Computed values

## Hf2PtGe [P21/m], +1.5% biaxial strain in the (001) plane
DFT (r2SCAN) results
density of states within about 0.2 eV of the Fermi energy: 0.571 states/eV per atom
energy difference ΔE with respect to the unstrained lattice: 5.970 meV atom⁻¹
mean biaxial stress (tension positive): 3.198 GPa

## Pt3S3TeSe2 [Cm, monoclinic], (001) in-plane biaxial strain of -0.8%
DFT (PBEsol) results
density of states within about 0.2 eV of the Fermi energy: 0.198 states/eV per atom
energy difference ΔE with respect to the unstrained lattice: 1.315 meV atom⁻¹
mean biaxial stress (tension positive): -1.253 GPa

## Na2MnF6 [P-31m, trigonal]
DFT (PBEsol) results
incompressibility: 45 GPa

## Hf5Zr3Pt2Cu2 [Cm, monoclinic], at p = 1.5 GPa
SG4 results
density of states within about 0.4 eV of the Fermi energy: 0.678 states/eV per atom

## WMo2S2Se2Te2 [P3m1, trigonal]
r2SCAN+D3(BJ) results
lattice constant a: 3.320 Å
c lattice constant: 20.45 Å
volumetric mass density: 7.257 g/cm³
⟨dNN⟩: 2.552 Å
minimum first-shell distance around Te: 2.685 Å
longest Te–neighbour distance in the first coordination sphere: 2.686 Å

## LaGaWO6 [P312, trigonal]
hybrid DFT (HSE06) results
calculated E_gap: 4.25 eV

## Tl2LiCrH6 [P-3m1, trigonal]
mTASK results
conduction-band effective mass: 0.79 mₑ

## BaW7O9 [P4/mmm, tetragonal], lattice fixed to that of BaNb7O9
DFT (r2SCAN) results
density of states within about 0.4 eV of the Fermi energy: 0.578 states/eV per atom

## Sr2AlNbO6 [Fm-3m, cubic], under uniaxial strain of +2.4% in the [111] direction
DFT (r2SCAN) results
remark: doubtful: the result may have an error that comes from the set-up or the analysis
conduction-band effective mass: 0.96 mₑ

## CoAg6Al [P4/mmm, tetragonal], +2.25% equibiaxial strain in (001), other strain components zero
DFT (r2SCAN) results
calculated E_gap: 0.00 eV

## Al6BAs7 [R3m, rhombohedral]
GW (G₀W₀@r2SCAN) results
calculated E_gap: 1.25 eV

## Cs2RbTaS2Se2 [P2, monoclinic]
PET-OMat-S (machine-learned potential) results
heat of formation: -1.22 eV/atom